DFT results

Formula	Space group	System	Theory	Result	experiment
cubic MgO	Fm-3m, no. 225	(1 1 0) face, slab thickness = 8.9 Å	DFT-PBEsol	average nearest-neighbour interatomic distance 2.034 angstrom; separation of the film's two opposite outermost atomic planes 7.361 angstrom; separation of the closest pair of atoms 2.004 angstrom	-
tetragonal Sr2CuO4	I4/mmm, no. 139	(0 0 1) face, slab thickness = 6.1 Å	DFT-PBEsol	theoretical Eg 0.0 eV	-
monoclinic TiSnSe4	C2/m, no. 12	nanosheet, layer count 3	rev-vdW-DF2	electron work function 6.0 eV	-
alpha-quartz GeO2	P3_221, no. 154	-	HSE06@PBE	theoretical Eg 5.0 eV	band gap 6.6 eV (hexagonal, quartz type)